Calculated properties

| Formula | System | Method | Remark | IIR per cell (E ⊥ surface) [km/mol] |
|---|---|---|---|---|
| bare Si(001)-2×1 | band of the bend of CH bonded to three Si (mixed with the scissor of AsH2 bonded to Si; 3 modes per cell) at the reacting site after the step AsH3(g) → AsH2* + H* (at the two atoms of one dimer (bare Si and bare C)), supercell cross-section 2.4 nm² | GGA-PBEsol | not checked against measurements; the product may have lower forms | 1.8 |
| adsorbate-free Mo(110) | band of the symmetric Mo-C stretch of CH3 bonded to three Mo (one mode per cell) at the reacting site after the step OMe* → O* + CH3* (earlier: OMe is adsorbed alone), supercell cross-section 1.1 nm² | r²SCAN+rVV10 | not checked against measurements; the product may have lower forms | 0.4 |